1. Ge3Si5 in Amm2: GFN1-xTB (tight binding) volume 22.8 Å³ per atom
2. Ta3VO10 in Amm2, -1.6% biaxial strain in the (001) plane: r²SCAN lattice constant a 6.886 Å, lattice constant b 6.914 Å, lattice constant c 9.350 Å, density 5.624 g/cm³, mean distance to the nearest neighbour 1.811 Å, shortest distance from Ta to its first shell of neighbours 1.843 Å
3. Li3CaMnAs3 in R-3: PET-OMat-S (machine-learned potential) shear modulus (Hill average) 20.85 GPa, Young's modulus (Hill average) 53.59 GPa, elastic constant C11 63.99 GPa, elastic constant C12 30.03 GPa, elastic constant C13 28.14 GPa, elastic constant C33 73.49 GPa
4. SrHgPBr in Pmm2: PBE+D3(BJ) (remark: doubtful) static dielectric constant 13.0